Compound & Case & Method & Remark & Result \\
\hline
freestanding (100)-oriented antipolar Pbca Hf$_{0.5}$Zr$_{0.5}$O$_{2}$ thin film with a thickness of 6 cation layers & indexed with a = 10.0 Å, b = 5.2 Å, c = 5.1 Å, Hf and Zr on alternating planes, each surface with 1 × (2 F in place of one O) per 27 Å² & r2SCAN+rVV10 & the same calculation in HSE06 missed its lab check; the k-mesh can miss a band edge & ionisation energy (from the bulk band edge, mean of both faces) 9.02 eV \\
Ta in place of Hf paired with N in place of O at the 180° domain wall on (010) in polar orthorhombic (Pca21) HfO2 & unreversed tetragonal mode, in-register polar layers, q = 0, pair at nonpolar parent positions (0, 0, 0) and (0.25, -0.25, 0.25), O site (CN = 3), A$_{DW}$ = 53 Å² per pair & HSE06 on r2SCAN+rVV10 geometries & not checked against measurements & binding energy to the wall (positive if they attract) 0.106 eV; size of its energy difference between the two domains 0.492 eV \\
tetragonal (P42/nmc) ZrO2 with Al on 6.25% of the cation sites and compensating vacancies on 1.56% of the O sites & clamped to the polar phase's (001) plane at -2% biaxial strain, in its own lowest orientation, one quasi-random Zr30Al2O63 cell & HSE06 on r2SCAN+rVV10 geometries & not checked against measurements & calculated band gap (counting any defect levels) 5.49 eV \\
corner-site Si–N bond hydrolysis of SiF-NH in the Si$_{4}$(NH)$_{6}$ cage (cluster representing silicon nitride, H substituents on the other corners, water as solvent, H$_{3}$PO$_{4}$ as promoter) & associative alternative to the lowest reaction path identified, at 1 M etchant with 3 more explicit waters & r2SCAN-D4/SMD//B3LYP-D4 & this method missed its lab check; ωB97M-V's Si-N barriers are far below those from measured etch rates & Gibbs energy barrier at 25 °C (largest rise from the reactants or any minimum reached first) 21.8 kJ/mol \\
the aqueous cleavage of the Si-P bond of SiH2(OH)-PH2 (a cluster model of phosphorus-doped silicon) by OH⁻ & 3 further explicit waters, etchant at 1 mol/L, associative path & ωB97M-V/SMD//B3LYP-D4 & this method missed its lab check & Gibbs energy of the product complex relative to the separated reactants (25 °C) -78.4 kJ/mol \\
OH-terminated amorphous SiO$_{2}$ (4.1 OH nm⁻²) & reaction O-H* + BuCHCH2 → O-(BuCHCH2·H)* (BuCHCH2 = 1-hexene), 1.45 nm² supercell & optB88-vdW//r2SCAN+rVV10 & r2SCAN+rVV10 missed its lab check on barriers; a higher saddle may lie on the way; an unconfirmed saddle; one patch of a glass that a learned potential made; the slab has a lower form & activation barrier (from the adsorbed state) 1.48 eV; transition-state energy (relative to the separated reactants) 0.51 eV \\
gas-phase reaction Ta(NtBu)(NMe2)3 + H2O → Ta(NtBu)(NMe2)2(OH) + HNMe2 & - & PBE0-D3(BJ) & not checked against measurements & reaction enthalpy at 298 K -44.0 kJ/mol; reaction entropy at 298 K and 1 bar 34 J/(mol K) \\
OH-containing amorphous SiO$_{2}$ (OH/Si molar ratio 1/6, cell composition Si$_{36}$O$_{75}$H$_{6}$) & one Ne atom, bottleneck site of one supercell, within a ring formed by 7 Si and 7 O atoms, centred 2.01 Å from the closest atom of the undistorted network, shortest contact Ne···H = 2.16 Å & PBE0-D3(BJ) on r2SCAN+rVV10 geometries & not checked against measurements; the glass is a bond-switching model & barrier to permeation (highest point of the easiest path through the glass, relative to the free gas) 0.67 eV; barrier to diffusion (highest point of the easiest path through the glass, relative to the lowest site) 0.74 eV \\
transition state of the gas-phase ligand exchange TaCl5 + SiH3N(CH3)2 → Ta(N(CH3)2)Cl4 + SiH3Cl & on the singlet surface & ωB97X-D3(BJ) & - & Si-Cl distance (forming bond) 2.19 Å; Si-Cl Mayer bond order (forming bond) 0.80 \\
single ruthenium adatom at the Bi-substituted A step (square microfacet) of Ru(0001), Bi in every third edge site & - & PBEsol & the adatom is metastable, as it's lower once it enters or rearranges the surface; functionals disagree on its spin; the added element's arrangement is assumed & energy at the step's foot relative to the terrace -1.266 eV \\
single Ru adatom on In-substituted Ta(110) (In in 1/4 of the top layer) & - & r2SCAN+rVV10 & the added element's arrangement is assumed & energy change on exchange with a surface atom -1.203 eV \\
Bi at the Σ17 (410)[001] symmetric tilt grain boundary in fcc Cu & one solute atom per 0.79 nm² & PBEsol & only its sign in r2SCAN was checked against measurements & Rice-Wang change in the work of separation per solute atom (negative if embrittling) (solute at its most stable site on either fracture surface) -1.32 eV \\
HCHO(ads) → HCO(ads) + H(ads) on the Mo(110) surface & - & rev-vdW-DF2 & not checked against measurements & reaction energy (each species adsorbed separately) -0.46 eV \\
gaseous IrCp(CO)(PH3) & name: carbonyl(cyclopentadienyl)(phosphine)iridium & binary-encounter-Bethe (BEB) theory on Hartree-Fock orbitals with an ωB97M-V threshold & not checked against measurements; Hartree-Fock's electronic state may differ from DFT's & total electron-impact ionization cross section at 50 eV 22.5 Å²; total electron-impact ionization cross section at 70 eV 23.7 Å²; total electron-impact ionization cross section at 100 eV 23.1 Å²; total electron-impact ionization cross section at 200 eV 18.5 Å²; total electron-impact ionization cross section at 500 eV 10.9 Å²; total electron-impact ionization cross section at 1000 eV 6.62 Å² \\
gas-phase ion-pair formation e⁻ + ZrCl4(NMe3) → ZrCl4⁻ + NMe3⁺ + e⁻ & - & PBE0-D3(BJ)//ωB97X-D3(BJ) & not checked against measurements & thermochemical threshold energy at 0 K 6.97 eV \\
Al3Sc & A step (close-packed, with a square microfacet) on the (111) surface, L12 structure, unreconstructed, one layer high, from the vicinal (112) surface with terraces 6.7 Å wide, second lowest-energy edge termination in PBEsol at midway chemical potentials, whose least coordinated atom is Al with 7 neighbours, with 0.33 fewer Sc atoms per period than the crystal and its terraces would have & r2SCAN+rVV10 on rescaled PBEsol geometries & such dipoles came out smaller than the few measured ones & step dipole moment per period (positive if it lowers the work function) 0.271 D \\